At the DFT (PBEsol) level, a thin film exposing the (001) face of FeCo6Ni2 (approximately 10 Å thick, indexed in the unit cell of the ordered structure) shows a lattice constant a of 2.450 Å, a lattice constant b of 7.353 Å, a mean distance to the nearest neighbour of 2.417 Å and a height between the outermost atoms of 8.648 Å.